{"compound": "orthorhombic Ru2CuAl3", "space_group": "Cmmm, #65", "system": "at 7.5 GPa", "method": "HSE06 hybrid DFT", "D(E) averaged from about 0.2 eV below to about 0.2 eV above EF [states/eV per atom]": 0.189}
{"compound": "beta-MoGe2", "space_group": "I4/mmm", "system": "+3% shear strain between [001] and [100]", "method": "DFT (PBEsol)", "D(E) averaged from about 0.2 eV below to about 0.2 eV above EF [states/eV per atom]": 0.239, "average Fermi velocity [10⁵ m/s]": 4.001, "strain energy per atom [meV/atom]": 6.422, "shearing stress (τ) [GPa]": 4.658}
{"compound": "hexagonal scandium monotelluride", "space_group": "P-6m2, #187", "method": "DFT (PBEsol)", "D(E) averaged from about 0.2 eV below to about 0.2 eV above EF [states/eV per atom]": 1.312, "average Fermi velocity [10⁵ m/s]": 2.610, "orientationally averaged unscreened plasma frequency [eV]": 3.612, "in-plane Drude plasma frequency [eV]": 3.723, "Drude plasma frequency for light polarized along c [eV]": 3.378, "orientation-averaged ρλ product [10⁻¹⁶ Ω m²]": 12.00}
{"compound": "Sc2MoAl2Ga", "space_group": "C2/m", "system": "+5.4% shear strain between [010] and [100]", "method": "r²SCAN+SOC", "D(E) averaged from about 0.2 eV below to about 0.2 eV above EF [states/eV per atom]": 0.702, "strain energy per atom [meV/atom]": 13.81, "shearing stress (τ) [GPa]": 4.590}
{"compound": "trigonal ScLaPt2Al2", "space_group": "P-3m1, #164", "system": "at 4 GPa", "method": "vdW-DF3-opt1", "D(E) averaged from about 0.2 eV below to about 0.2 eV above EF [states/eV per atom]": 0.634}
{"compound": "tetragonal Li3Zn", "space_group": "P4/mmm, #123", "method": "DFT (PBEsol)", "D(E) averaged from about 0.2 eV below to about 0.2 eV above EF [states/eV per atom]": 0.429, "orientationally averaged unscreened plasma frequency [eV]": 6.763, "in-plane Drude plasma frequency [eV]": 7.059, "Drude plasma frequency for light polarized along c [eV]": 6.130, "orientation-averaged ρλ product [10⁻¹⁶ Ω m²]": 9.547, "basal-plane resistivity scaling figure of merit (ρ0λ) [10⁻¹⁶ Ω m²]": 8.959}
{"compound": "Sc3Sb2Se", "space_group": "P-3m1", "system": "on the lattice of Y3Sb2Se", "method": "WC", "D(E) averaged from about 0.2 eV below to about 0.2 eV above EF [states/eV per atom]": 0.512}
{"compound": "cubic LiRh2Ga", "space_group": "Fm-3m, #225", "system": "on the lattice of LiRh2Al", "method": "HSE06 hybrid DFT", "D(E) averaged from about 0.2 eV below to about 0.2 eV above EF [states/eV per atom]": 0.370, "average Fermi velocity [10⁵ m/s]": 9.228}
{"compound": "alpha-calcium", "system": "+3% uniaxial strain along [111], other dimensions held", "method": "HSEsol", "D(E) averaged from about 0.2 eV below to about 0.2 eV above EF [states/eV per atom]": 0.966, "average Fermi velocity [10⁵ m/s]": 5.692}
{"compound": "orthorhombic In4GaP3Bi2", "space_group": "Imm2, #44", "method": "r²SCAN+SOC", "D(E) averaged from about 0.2 eV below to about 0.2 eV above EF [states/eV per atom]": 0.038}
{"compound": "TaTiW2", "space_group": "Imm2", "method": "DFT (PBEsol)", "D(E) averaged from about 0.2 eV below to about 0.2 eV above EF [states/eV per atom]": 0.897, "average Fermi velocity [10⁵ m/s]": 4.293, "arithmetic mean of the Voigt and Reuss shear moduli [GPa]": 81.64, "Hill Young's modulus EH [GPa]": 218.7, "orientationally averaged unscreened plasma frequency [eV]": 5.996, "orientation-averaged ρλ product [10⁻¹⁶ Ω m²]": 7.238}
{"compound": "orthorhombic TiMo3B4", "space_group": "Pmm2, #25", "method": "DFT (PBEsol)", "D(E) averaged from about 0.2 eV below to about 0.2 eV above EF [states/eV per atom]": 0.378, "arithmetic mean of the Voigt and Reuss shear moduli [GPa]": 215.1, "Hill Young's modulus EH [GPa]": 522.0, "Poisson's ratio (Voigt–Reuss–Hill average)": 0.213, "longitudinal wave speed cL in a polycrystal [km/s]": 8.716, "transverse elastic wave velocity in the polycrystal [km/s]": 5.262}